Simulation summary

Compound  Space group  Case  Functional  Bulk elastic modulus [GPa]
SrLaPd4Ge4  P4/mmm  1 + 1 superlattice  PET-OMat-S (machine-learned potential)  84
ordered AlSb0.5As0.5  P-4m2  3 + 3 superlattice  DFT (PBEsol)  62